DFT results

HSE gives magnesium diselenite (110) (Pbcn) (O-terminated, with Mg beneath, from the bulk band edges) a conduction band minimum below the vacuum level of 2.73 eV.

HSE gives the (100) surface of Li2AlO(BO3) (P2_1/c) (O-terminated, with Li beneath, from the bulk band edges) a conduction band minimum below the vacuum level of 1.30 eV.

HSE gives tetraboron carbide (001) (Cm) (terminated by 2 B, with 2 B, 2 B and B beneath, from the bulk band edges) a conduction band minimum below the vacuum level of 2.80 eV.

r²SCAN predicts that weberite-type La3TaO7 (110) (terminated by a half-occupied layer of O, with O beneath, from the bulk band edges) has a conduction band minimum below the vacuum level of 1.69 eV.

r²SCAN predicts that the (100) surface of LuAsO4 (I41/amd) (ending in O over LuAsO2, from the bulk band edges) has a conduction band minimum below the vacuum level of 3.63 eV.

HSE gives CuScS2 (10-12) (P3m1) (S-terminated, with Sc beneath, from the bulk band edges) a conduction band minimum below the vacuum level of 3.65 eV.

r²SCAN gives BaGa2O3S (100) (Imm2) (Ga2S-terminated, with 2 O beneath, from the bulk band edges) a conduction band minimum below the vacuum level of 3.17 eV.

HSE gives Zr3WN6 (130) (Cmc2_1) (N-terminated, with Zr and N beneath, from the bulk band edges) a conduction band minimum below the vacuum level of 2.97 eV.

HSE gives Sc3WO7 (001) (C222_1) (terminated by a half-occupied layer of Sc2O3, with 2 O beneath, from the bulk band edges) a conduction band minimum below the vacuum level of 2.97 eV.

HSE gives zinc orthosilicate-IV (001) (terminated by 2 O, with Zn beneath, from the bulk band edges) a conduction band minimum below the vacuum level of 3.83 eV.

r²SCAN+rVV10 gives AgCuIn2Se4 (101) (I-4) (Se-terminated, with In beneath, from the bulk band edges) a conduction band minimum below the vacuum level of 5.26 eV.

HSE predicts that the (10-1) surface of K3NdV2O8 (P21/m) (ending in KO3 over KV, from the bulk band edges) (remark: 4f levels left out) has a conduction band minimum below the vacuum level of 1.36 eV.

HSE predicts that ordered CdSe0.5S0.5 (11-20) (P3m1) (Cd2SeS-terminated, with Cd2SeS beneath, from the bulk band edges) has a conduction band minimum below the vacuum level of 4.56 eV.

HSE gives BaY2NiO5 (100) (Immm) (BaY2NiO5-terminated, with BaY2NiO5 beneath, from the bulk band edges) a conduction band minimum below the vacuum level of 0.91 eV.

HSE gives the (001) surface of SrIn2Se4 (Fddd) (ending in half a plane of Se over In, In, 4 Se, In, In, 2 Se, 2 Sr, 2 Se, In, In, 4 Se, In, In, 2 Se and 2 Sr, from the bulk band edges) a conduction band minimum below the vacuum level of 4.20 eV.

HSE predicts that La2PtO2 (001) (I4/mmm) (terminated by a half-occupied layer of Pt, with La beneath, from the bulk band edges) has a conduction band minimum below the vacuum level of 3.53 eV.